crystal & symmetry & case & method & remark & result \\
\hline
cubic boron arsenide & - & Co at an interstitial site (Co$_{\mathrm{i}}$), in the lowest form on its migration path & PBEsol & not checked against measurements & one third of the trace of the isotropic elastic dipole tensor, Tr(P)/3, in the +1 charge state with the Fermi energy at the valence-band edge (positive if the defect expands the lattice) 8.0 eV \\
zincblende gallium(III) arsenide & - & Co at an interstitial site (Co$_{\mathrm{i}}$), in its lowest form at each charge & HSE06 & - & one third of the trace of the isotropic elastic dipole tensor, Tr(P)/3, in the +1 charge state with the Fermi energy at the valence-band edge (positive if the defect expands the lattice) 3.2 eV \\
fluorite calcium fluoride & - & He at an interstitial site (He$_{\mathrm{i}}$), in the lowest form on its migration path & r2SCAN & not checked against measurements & principal value of the isotropic elastic dipole tensor, P, for q = 0 (positive = expansive) 1.3 eV \\
zincblende zinc(II) selenide & F$\bar{4}$3m & Pb incorporated on the Zn sublattice (Pb$_{\mathrm{Zn}}$), in its lowest form at each charge & DD-r2SCAN & not checked against measurements & principal value of the isotropic elastic dipole tensor, P, for q = 0 (positive = expansive) 11.0 eV \\
C & Fd-3m & Pd on C's site, in its lowest form at each charge & r2SCAN & - & one third of the trace of the isotropic elastic dipole tensor, Tr(P)/3, in the -1 charge state with the Fermi energy at the valence-band edge (positive if the defect expands the lattice) 38.6 eV \\